Calculated properties

compound  space group  case  method  remark  result
gas-phase reaction CH3C(O)CHO → CH3CO + HCO  -  -  a collision-limit estimate on ωB97M(2)//PBE0-D3(BJ) with Lindemann falloff  not checked against measurements  log10 of the upper-bound rate coefficient in s⁻¹ (300 °C, 100 Pa N₂ buffer gas) -9.2
reaction Fe(CO)₄(PH₃)(g) + e⁻ → Fe(CO)₄⁻(g) + PH₃⁺(g) + e⁻  -  -  B2GP-PLYP-D3(BJ)//ωB97X-D3(BJ)  not checked against measurements; the double hybrid and the other functionals disagree; spin-contaminated  thermodynamic energy threshold E_thr at 0 K 10.83 eV
hydrolytic Si–O bond scission of Si(OH)F₂-OH by H₃O⁺ in aqueous acid  -  3 extra explicit H2O, [etchant] = 1 M, associative pathway  r²SCAN-D4/SMD//B3LYP-D4  this method missed its lab check; the change with temperature is unreliable; probably too high, as the hydronium must stay beside the bond  decadic logarithm of the Eyring–Polanyi rate per bond in s⁻¹ at 80 °C with etchant at 1 mol dm⁻³ 2.9; decadic logarithm of the Eyring–Polanyi rate per bond in s⁻¹ at 160 °C with etchant at 1 mol dm⁻³ 2.9
a-In–Ga–Zn–O with cation ratio In:Ga:Zn = 1:3:6  -  O atom (of a hydroxyl; neighbours Zn at 1.98 Å (which has 5 O), Ga at 2.02 Å (5 O); H at 0.964 Å; 0.96 Å from the defect) at interstitial H (charge -1; as a hydroxyl; nearest metals Zn at 2.5 Å, Ga at 2.5 Å, In at 2.6 Å, Zn at 2.6 Å and Zn at 2.9 Å)  LAK ΔSCF on r²SCAN geometries  a learned potential made the glass; metals trap two of the electrons, and in HSE06 such forms are almost never as stable as charge +1; includes a lasting rearrangement of the glass; without the cell's charged background, about 0.2 eV higher per unit of positive charge  O 1s XPS binding energy shift vs. the mean over O atoms in the defect-free film 0.66 eV
tetragonal (P42/nmc) Hf₀.₅Zr₀.₅O₂:Sm with Sm at a cation-site fraction of 18.8% and compensating V_O at an O-site fraction of 4.69%  -  0 GPa, Hf₁₃Zr₁₃Sm₆O₆₁ quasirandom supercell, single configuration  r²SCAN+rVV10  this method missed its lab check; the tetragonal cell is distorted, and is tetragonal only on average; nearer to cubic than to tetragonal  average low-frequency dielectric constant at constant strain 29.0; lowest principal static dielectric constant at constant strain 25.7; ε_2^S (static, ε_1^S ≤ ε_2^S ≤ ε_3^S, principal values) 28.0; largest principal static dielectric constant at fixed strain 33.2
α-cristobalite SiO2(101) with 4.9 single silanols per nm²  -  Si atom (in C4H11NSi; bonded to N and 2 C, and to O of the surface) of the adsorbed product of the step O-SiMe2(NMe2)* + H → O-SiMe(NMe2)(CH2)* + H2 (earlier: SiMe2(NMe2)2 binds at O-H and loses NMe2 as HNMe2), coverage 0.61 per nm²  r²SCAN+rVV10  the product may have lower forms  length of the Si–N bond 1.76 Å; d_min(Si–C) 1.83 Å; longest Si-C bond distance 1.85 Å; adsorbate–surface Si–O bond length 1.64 Å; height above the topmost non-hydrogen atom of the adsorbate-free surface 1.6 Å
an isolated pair of neutral Mg and La atoms  -  lowest electronic state found, classical scattering by the repulsive part of the potential, by centre-of-mass energy  scalar-relativistic ωB97M-V  not checked against measurements  momentum transfer cross-section σ_mt at a collision energy of 100 eV 4.33 Å²; momentum transfer cross-section σ_mt at a collision energy of 300 eV 2.36 Å²; momentum transfer cross-section σ_mt at a collision energy of 1000 eV 1.18 Å²; momentum transfer cross-section σ_mt at a collision energy of 3000 eV 0.556 Å²
hydroxylated α-Al₂O₃(0001) (15.3 bridging OH/nm²)  -  O atom (in C9H21O3Ti; bonded to C and Ti; accepting an H bond from O; one of 3 alike) of the adsorbed product of the step O-H* + Ti(OiPr)4 → O-Ti(OiPr)3* + iPrOH, θ = 0.73 nm⁻²  r²SCAN+rVV10  the product may have lower forms  length of the O–C bond 1.41 Å; length of the O–Ti bond 1.87 Å; hydrogen-bond distance to the H of the donor O–H group 1.72 Å; height above the topmost non-hydrogen atom of the adsorbate-free surface 2.2 Å
conversion of surface-bound RuCl₂(CO)₃ and SiH₃ into surface-bound RuCl(CO)₃ and SiH₃Cl on Ru(0001)  -  -  optB88-vdW//rev-vdW-DF2  the same calculation in rev-vdW-DF2 missed its lab check; only an estimate, as no saddle converged; a reactant or product has no intact minimum  energy barrier measured from the isolated adsorbed reactants 0.93 eV
a free-standing (001) film of 6 cation layers cut from monoclinic (P21/c) HfO2  -  with 1 × (O added as a peroxide) on each face per 26 Å² cell  one-shot HSE06 on r²SCAN+rVV10 orbitals and geometries  not checked against measurements; the k-mesh can miss a band edge  VBM depth below the mean vacuum level of the two faces 8.16 eV; depth of the conduction band minimum below the vacuum level, averaged over both faces 2.98 eV; calculated band-gap energy (counting any surface states) 5.18 eV
*PF₂ → *PF + *F on the Al/Ir-terminated IrAl(110) facet  -  -  harmonic transition-state theory on optB88-vdW//rev-vdW-DF2  the same calculation in rev-vdW-DF2 missed its lab check on barriers; the saddle has no imaginary mode on a rigid slab; an earlier saddle may be higher  log10 k_fwd (s⁻¹) at 200 °C 11.6; log10 k_fwd (s⁻¹) at 300 °C 11.8; log10 k_fwd (s⁻¹) at 400 °C 12.0
gaseous Ni(dmae)2  -  dmae: 2-dimethylaminoethoxo  ωB97M(2)//PBE0-D3(BJ)  a ground state's spin is unsure  energy of the triplet relative to the singlet 66.8 kJ/mol
isolated neutral O–Ar atom pair  -  sign convention: + for a positive Ar end, state: lowest found  scalar-relativistic r²SCAN  -  dipole moment μ at an interatomic distance of 1.4 Å 2.60 D; dipole moment μ at an interatomic distance of 1.5 Å 2.84 D; dipole moment μ at an interatomic distance of 1.6 Å 2.94 D; dipole moment μ at an interatomic distance of 1.8 Å 2.87 D; dipole moment μ at an interatomic distance of 2 Å 1.06 D; dipole moment μ at an interatomic distance of 2.2 Å 0.76 D
gaseous Zr(allyl)Cl3  -  name: (allyl)trichlorozirconium  ωB97M-V without VV10//ωB97X-D3(BJ)  -  permanent electric dipole moment 3.77 D
diamond cubic Si  Fd-3m  Ni on Si's site, charge -1, spin 1/2, about Cs symmetry, nucleus: Si with 4 Si at 2.36 to 2.39 Å, 3.86 Å from the atom with the most spin, mean of 2 alike  hybrid DFT (HSE06)  not the lowest state that a search found; the ground state is unsure; the isotropic part lacks core polarization  Fermi-contact hyperfine coupling a for silicon-29 7.22 MHz; A_dip(²⁹Si) (A∥ = A_iso + 2A_dip) 0.91 MHz
the gas-phase dissociative electron attachment e⁻ + CHClI2 → CHClI⁻ + I  -  -  B2GP-PLYP-D3(BJ)//ωB97X-D3(BJ)  not checked against measurements  thermodynamic energy threshold E_thr at 0 K 0.30 eV
Cu₂O(100) surface bearing 5.6 bridging OH groups per nm², representing the native oxide of copper  -  reaction Hf(NMe2)4 → Hf(NMe2)3* + NMe2* (Hf(NMe2)4 = tetrakis(dimethylamido)hafnium) at a full inhibitor layer of acetylacetone (enol) (bound by Hacac + OH* → C5H7O2* + H2O; 2.8 per nm²), cell footprint 1.43 nm², gas pressure set to 10 Pa  transition-state theory on rev-vdW-DF2//r²SCAN+rVV10  not checked against measurements; a higher saddle may lie on the way; an unconfirmed saddle; with estimated vibrations  common logarithm of the forward reaction rate coefficient (per second, from the adsorbed state) at 250 °C -22.2
bare Ir(111) surface  -  Mo atom (in F5Mo; bonded to 5 F, and to Ir of the surface) of the adsorbed product of the step MoF6 → MoF5* + F*, θ = 0.98 nm⁻²  RPBE ΔSCF on r²SCAN+rVV10 geometries  not checked against measurements; the product may have lower forms; less sure for a transition metal in a compound  work-function-corrected Mo 3d5/2 binding energy shift vs. Mo with 6 bonded F neighbours in MoF₆ vapour (Φ of the adsorbate-free surface added) -7.20 eV
amorphous InGaZnO4 of low density (5.53 g/cm³)  -  Ga atom (bonded to 4 O; 3.87 Å from the defect) at an O vacancy holding one H (charge +1; as H on metal; the missing O was bonded to 3 Ga and 1 Zn; nearest metals Ga at 2.1 Å, Zn at 2.2 Å, Ga at 2.4 Å, Ga at 2.5 Å and Ga at 3.1 Å)  DFT (r2SCAN)  not checked against measurements; a learned potential made the glass; the structure isn't a minimum in HSE06; without the cell's charged background, about 0.2 eV higher per unit of positive charge; with the core hole its sign may differ  Ga 1s binding energy shift in the initial-state approximation, relative to the Ga mean in the pristine film 0.31 eV; initial-state Ga 1s core-level binding energy shift relative to the same atom in the defect-free structure 0.13 eV
isolated neutral He–S atom pair  -  lowest state found, referenced to the free atoms  scalar-relativistic CCSD(T)  not checked against measurements  V(r = 0.05 Å) 6613.9 eV; V(r = 0.07 Å) 4239.0 eV; V(r = 0.1 Å) 2536.4 eV; V(r = 0.125 Å) 1787.6 eV; V(r = 0.15 Å) 1320.9 eV; V(r = 0.2 Å) 800.3 eV
amorphous In-Ga-Zn oxide (In:Ga:Zn = 2:3:1)  -  O atom (neighbours Ga at 1.79 Å (which has 4 O), In at 2.09 Å (6 O); 3.47 Å from the defect) at an O vacancy (charge +2; the missing O was bonded to 1 In, 1 Ga and 1 Zn; nearest metals In at 2.8 Å, Zn at 2.9 Å, Ga at 3.1 Å, In at 3.3 Å and Ga at 3.5 Å)  r²SCAN ΔSCF  not checked against measurements; a learned potential made the glass; includes a lasting rearrangement of the glass; without the cell's charged background, about 0.2 eV higher per unit of positive charge  O 1s XPS binding energy shift vs. the mean over O atoms in the defect-free film -0.40 eV
a-In–Ga–Zn–O with cation ratio In:Ga:Zn = 1:3:2  -  O atom (bonded to 1 In, 1 Ga and 1 Zn; 2.26 Å from the defect) at an O vacancy (charge +2; the missing O was bonded to 1 In and 3 Ga; nearest metals Ga at 2.2 Å, In at 2.3 Å, Ga at 2.5 Å, Ga at 2.6 Å and Ga at 3.0 Å)  DFT (r2SCAN)  such values missed their lab check; a learned potential made the glass  nuclear quadrupole coupling constant C_Q of ¹⁷O 4.74 MHz; asymmetry η_Q of the quadrupole coupling tensor 0.44
gas-phase reaction BiCl2(OEt) → BiCl2 + OEt  -  -  a collision-limit estimate on r²SCAN-D4//PBE0-D3(BJ)  not checked against measurements  maximum possible log10 k∞ at 200 °C, k∞ in s⁻¹ -6.8; maximum possible log10 k∞ at 300 °C, k∞ in s⁻¹ -2.2; maximum possible log10 k∞ at 400 °C, k∞ in s⁻¹ 1.1
bare CoSi2(111), ending in a Si-Co-Si trilayer  -  C atom (in C2H8NSi; bonded to 3 H and N; one of 2 alike) of reacted SiH3(NMe2) (split into C2H8NSi (on Co and Si) and H (on Co and Si)), coverage 0.91 per nm²  r²SCAN ΔSCF on r²SCAN+rVV10 geometries  not checked against measurements; other products may be lower  core-level C 1s binding-energy shift (relative to C bonded to 3 H and N in gaseous SiH3(NMe2), after adding the adsorbate-free surface's work function) -0.64 eV; initial-state part of the C 1s shift (relative to C bonded to 3 H and N in gaseous SiH3(NMe2), after adding the adsorbate-free surface's work function) 1.50 eV; final-state (screening) part of the C 1s shift (relative to C bonded to 3 H and N in gaseous SiH3(NMe2), after adding the adsorbate-free surface's work function) -2.14 eV
clean (100) surface of TiN  -  MoO2Cl2 adsorbed on a full inhibitor layer of pivalic acid (bound by tBuCOOH → C5H9O2* + ½ H2; 3.9 per nm²), cell footprint 1.78 nm², gas pressure set to 10 Pa  transition-state theory on rev-vdW-DF2//r²SCAN+rVV10  not checked against measurements; the adsorbed precursor is ionized, so this holds only at about one per cell; the reference layer relaxed to a lower form; with estimated vibrations  log10 of the equilibrium fractional coverage by the intact molecule at 400 °C, ignoring reactions -9.4
MoO2Cl2 adsorbed on bare NiSi(010), in the setting Pnma, whose b is the shortest axis  -  coverage 0.89 per nm², intact  r²SCAN+rVV10  the thin slab distorts; the surface is metastable, as it has a lower form  E_def,surf 0.66 eV; molecular deformation energy on adsorption 5.98 eV; interaction term of the adsorption energy, with adsorbate and surface in their deformed geometries -10.61 eV; nonlocal dispersion component of E_ads -0.60 eV; change in zero-point energy upon adsorption 0.03 eV; maximum harmonic frequency of the adsorbate 798 1/cm
Si(OH)₃-NHCH₃ (solvent: water)  -  bond at the dash intact, prior to any attack  ωB97M-V/SMD//B3LYP-D4  -  Si–N(leaving group) Wiberg bond index 0.82; IAO net charge q(Si) of the central atom 1.91 e; partial charge on the leaving nitrogen from intrinsic atomic orbital analysis -0.90 e; highest occupied orbital eigenvalue ε_H -9.259 eV; LUMO level (possibly a diffuse orbital) 0.706 eV
aqueous conversion of [Ni(C2O4)2(H2O)2]²⁻ (octahedral, triplet, ligand bound by 4 carboxyl O) to [Ni(C2O4)2]²⁻ (square planar, singlet, ligand bound by 4 carboxyl O)  -  balanced by liquid water; ligand, in any protonation state: oxalate  r²SCAN-D4/SMD//B3LYP-D4 with no outer waters  not checked against measurements  ΔG° at 25 °C 48.3 kJ/mol
Si at the Ir(111)/TiN(111) coincidence interface with N-terminated TiN  -  area per solute 1.02 nm², supercell with 16:13 surface cells, rotation angle 13.9°, in-plane strains in TiN of 0.8% and 0.8%  RPBE  the same calculation in r2SCAN missed its lab check; an idealized interface, with no sites tried inside the TiN  Rice-Wang change in work of separation per solute atom, solute on the Ir fracture surface (negative if embrittling) 0.12 eV
the reaction PtF6* + H* → PtF5* + HF* on Si-terminated PtSi(011) (axes b < a < c)  -  -  optB88-vdW//rev-vdW-DF2  this method puts whole depositions too far uphill  reaction energy relative to isolated adsorbed species, without coadsorbate interactions -0.23 eV
Os  P63/mmc  I1 stacking fault on (0001), under 3% compressive strain along the plane's normal, counting the work against that constant stress  RPBE on r²SCAN geometries  not checked against measurements  fault energy per unit area 495 mJ/m²
polar orthorhombic Hf₀.₅Zr₀.₅O₂ (space group 29) with a cation-site Ce fraction of 6.25%  -  Hf₁₅Zr₁₅Ce₂O₆₄ SQS (one configuration), (111) film strained biaxially by +2%, collective polarization reversal with role reversal of polar and spacer layers  r²SCAN+rVV10  this method missed its lab check; another path to the same state is lower; real films switch at far lower fields  intrinsic coercive field from max. dE/dP along the path, forward switching 13.2 MV/cm; ideal coercive field from the steepest point of the switching energy profile, backward 13.1 MV/cm